Formula & Symmetry & Case & Method & Result & measured \\
\hline
CoGe2 & Cmce & -0.75% biaxial strain in the (001) plane & OFR2 & electronic density of states near the Fermi level (within about 0.4 eV) 0.421 states/eV per atom & - \\
Pd3FeZn2 & P4/mmm & - & DFT (PBEsol) & electronic density of states near the Fermi level (within about 0.2 eV) 0.456 states/eV per atom; spin polarization near E_F -50.43 %; G_VRH 69.95 GPa; E_Hill 185.2 GPa; elastic stiffness constant C11 275.7 GPa; elastic stiffness constant C12 99.01 GPa & - \\
YSH & P63/mmc & -1% biaxial strain in the (11-20) plane & PET-OMat-S (machine-learned potential) & min. optical phonon freq. at Γ (imag. as negative) 124.1 cm-1 & - \\
fcc Ir & Fm3̄m & under uniaxial strain of -2.25% in the [111] direction, other dimensions fixed & hybrid DFT (HSE06) & theoretical bandgap energy 0.00 eV & unstrained Ir (fcc, Fm-3m): band gap 0 eV (a metal, no gap) \\
MoPd3 & I4/mmm & - & MACE-MPA-0 (machine-learned potential) & min. optical phonon freq. at Γ (imag. as negative) 96.61 cm-1 & - \\
Pd2Ge & P4/nmm & - & DFT (PBEsol) & V/N 15.1 Å3/atom & - \\
CuPd & C2/m & at the lattice parameters of PdAu & DFT (r2SCAN) & average distance from each atom to its closest neighbor 2.762 angstrom; mean bond length between the Cu site and its 12 nearest neighbours 2.834 angstrom & - \\
AuRu₂Hf₃ & P4/mmm & - & DFT (r2SCAN) & min. optical phonon freq. at Γ (imag. as negative) 52.39 cm-1 & - \\
CuPtBa₂Sb₂ & P6̄m2 & - & DFT (PBEsol) & a-axis length 4.527 angstrom; cell length c 9.649 angstrom; density 7.533 g/cm^3; average distance from each atom to its closest neighbor 2.921 angstrom & - \\
MoP₂ & C2/m & P = 12 GPa & SCAN+rVV10 & V/N 13.7 Å3/atom & - \\
La2SbSe & R-3m & - & DFT (PBEsol) & formation energy -1.64 eV per atom & - \\
BiSbTe₅ & Cm & uniaxial strain ε = -1% along [010] & GW (G₀W₀@PBEsol) & theoretical smallest direct gap 0.809 eV & - \\
Sr2PbO4-type SnCd₂O₄ & - & [001]–[010] shear strain: +3.6% & hybrid DFT (HSE06) & theoretical bandgap energy 2.11 eV & - \\
AlGaB₂N₄ & Pm & (010) in-plane biaxial strain of +3% & DFT (r2SCAN) & longest N bond length in the first coordination shell 1.686 angstrom; out-of-plane strain ε_⊥ for the (010) orientation -1.124 % & - \\
AgPF₆ & Fm3̄m & - & PET-MAD-S 1.6 (machine-learned potential) & formation energy -2.42 eV per atom & - \\
ZnBe₂MgSeS₃ & Cm & - & r²SCAN+D3(BJ)-ATM & V/N 18.1 Å3/atom & - \\